First-principles data

1. wurtzite GaP [P6$_3$mc, No. 186], (10$\bar{1}$0) surface plane, 6.7 Å thick: PBE ionization potential 5.33 eV [experimental value: GaP (F-43m): ionisation energy = 6.01 eV]
2. monoclinic NbAlO$_4$ [P2$_1$, No. 4], (100) surface plane, 14.6 Å thick: PBEsol ionization potential 7.51 eV